{"formula": "rock-salt lithium iodide", "xc": "r²SCAN+rVV10", "shear modulus of elasticity [GPa]": 15.2, "tensile modulus [GPa]": 37.3, "transverse contraction ratio": 0.23, "ρ [g/cm3]": 4.19, "bulk modulus B [GPa]": 22.7, "Ranganathan–Ostoja-Starzewski anisotropy index": 0.03, "measured": "shear modulus = 10.89 GPa (NaCl structure, polycrystal, 298 K, Voigt-Reuss-Hill average of single-crystal constants, from single-crystal elastic constants), Young's modulus = 27.45 GPa (NaCl structure, polycrystal, 298 K, Voigt-Reuss-Hill average of single-crystal constants, from single-crystal elastic constants), Poisson's ratio = 0.261 (rock salt, single crystal, 295 K, Hill average of single-crystal constants, ultrasonic pulse), density = 4.06 g/cm³ (activated scintillator), bulk modulus = 16.8 GPa (isothermal, static compression)"}
{"formula": "Mg30CdZnO32", "sg": "P4/mmm", "xc": "DFT-HSE06", "calculated bandgap energy [eV]": 5.31}
{"formula": "LiCs2P", "sg": "Cmcm", "xc": "r²SCAN+rVV10", "number of 5p electrons per cesium atom in filled states": 5.9, "DOS-weighted average of E − E_VBM over occupied Cs 5p states [eV]": -9.61, "number of 3p electrons per phosphorus atom in filled states": 4.8, "DOS-weighted average of E − E_VBM over occupied P 3p states [eV]": -0.44}
{"formula": "Sc3YO6", "sg": "P21/m", "xc": "DFT-r2SCAN", "elastic tensor component C11 [GPa]": 303, "elastic tensor component C12 [GPa]": 82.4, "elastic tensor component C13 [GPa]": 117, "elastic tensor component C22 [GPa]": 357, "elastic tensor component C23 [GPa]": 120, "elastic tensor component C33 [GPa]": 350}
{"formula": "Bi3In3Y10", "sg": "P-62m", "xc": "DFT-r2SCAN", "ρλ along the worst axis [×10⁻¹⁶ Ω m²]": 84.7, "current spin polarisation P [%]": 28}
{"formula": "La6RuAu2", "sg": "P21/c", "xc": "DFT-r2SCAN", "ρλ along the worst axis [×10⁻¹⁶ Ω m²]": 41.3}
{"formula": "K6NiSi2O8", "sg": "P-1", "xc": "r²SCAN+U", "nickel electric field gradient (Vzz) [×10²¹ V/m²]": -22.6, "asymmetry parameter of the electric field gradient at Ni": 0.05, "unsigned quadrupole coupling constant (QCC) of Ni [MHz]": 88.4, "highest zero-field quadrupole resonance frequency of the Ni nuclei [MHz]": 44.2, "silicon electric field gradient (Vzz) [×10²¹ V/m²]": 3.05, "asymmetry parameter of the electric field gradient at Si": 0.30}
{"formula": "OsOF3", "sg": "Cmcm", "xc": "r²SCAN+rVV10", "formation energy per atom [eV per atom]": -1.76}